Simulation summary

[rev-vdW-DF2] Ag1 Cu1 In2 S3 Se1 in P1 (remark: doubtful: it includes the strain energy of another functional's geometry): energy of mixing from AgCuIn2Se4 and AgCuIn2S4 in the I-4 structure = 1.846 meV/atom